Computed values

Q: What does r2SCAN+D4 give for AuPClF3 in P21/m?
A: The total magnetic moment per atom is 0.00 μB/atom.

Q: What does r²SCAN give for Sr₂ZnS₃ in Pnma?
A: The total magnetic moment per atom is 0.00 μB/atom.

Task: estimate the r2SCAN+rVV10 result for (CH6N3)(BF4) in R3m.
Answer: total magnetic moment per atom 0.00 μB/atom

Task: estimate the PBE result for MnPt3Ge in P4/nmm.
Answer: total magnetic moment per atom 0.00 μB/atom

Task: estimate the PBE result for Ba2MnF6 in Fm-3m.
Answer: total magnetic moment per atom 0.00 μB/atom

Q: What does r2SCAN+U give for Rb₂KMnF₆ in I4/mmm?
A: The total magnetic moment per atom is 0.40 μB/atom.

Task: estimate the PBE result for Re₃Os in Pm3̄m.
Answer: total magnetic moment per atom 0.00 μB/atom

Task: estimate the r²SCAN result for Na₂Si₃TeO₁₀ in P1̄.
Answer: total magnetic moment per atom 0.00 μB/atom

Q: What does r2SCAN+rVV10 give for Ba(OH)F·H₂O in Pmc2₁?
A: The total magnetic moment per atom is 0.00 μB/atom.

Q: What does r2SCAN+U give for RbFeO₂ in I4̄2d?
A: The total magnetic moment per atom is 0.00 μB/atom.

Q: What does r2SCAN+rVV10 give for TiRuP₂ in P2₁/m?
A: The total magnetic moment per atom is 0.00 μB/atom.

Task: estimate the r²SCAN result for LaAl₃(BO₃)₄ in R32.
Answer: total magnetic moment per atom 0.00 μB/atom

Q: What does r2SCAN+U give for Cs₂HgMnCl₆ in Fm3̄m?
A: The total magnetic moment per atom is 0.00 μB/atom.

Task: estimate the r²SCAN result for NiTiN2 in I41/amd.
Answer: total magnetic moment per atom 0.00 μB/atom

Task: estimate the r²SCAN result for BaNH in Pnma.
Answer: total magnetic moment per atom 0.00 μB/atom

Q: What does r2SCAN+rVV10 give for LiF·2H₂O in C2?
A: The total magnetic moment per atom is 0.00 μB/atom.